compound	symmetry	case	method	remark	E_surf [J m⁻²]
Fe1 Na1 O2	#159	(2-1-12) slab	DFT-r2SCAN	may be polar	0.82
Al1 C4 V4	#87	(110) slab	DFT-PBEsol	-	2.03
Ti12W16C19	R3m	(10-11) surface	DFT-r2SCAN	-	2.94
ordered Zr₀.₅Ti₁.₅MoFe₆	#189	(10-10) slab	DFT-r2SCAN	-	2.54
B4 Mn2 Ta1	#71	(015) slab	DFT-r2SCAN	-	2.70
Al1 Li1 Mn3 O8	#166	(01-15) slab	DFT-r2SCAN	perhaps lowered by a distortion	1.49
B2 Mn4 Si1 W1	#140	(213) slab	DFT-r2SCAN	-	2.19
P1 V2	#38	(160) slab	DFT-r2SCAN	-	2.29
TcTe2O6	P-421m	(100) surface	DFT-r2SCAN	-	0.83
La5 O12 Ta2	#12	(11-1) slab	DFT-r2SCAN	-	0.95
Li6BeI8	Fm-3m	(110) surface	DFT-r2SCAN	perhaps lowered by a distortion	0.09
Mn4 Pt1 Rh3	#139	(101) slab	DFT-r2SCAN	-	1.96
Co8 Cu9 Se16	#121	(110) slab	DFT-r2SCAN	-	0.51
Ag4 O5 Te1	#2	(010) slab	DFT-r2SCAN	perhaps lowered by a distortion	0.54
CaFeIrSi2	I-4m2	(105) surface	DFT-r2SCAN	-	1.50
ordered Sn₀.₅Ge₀.₅	#11	(101) slab	DFT-r2SCAN	-	0.82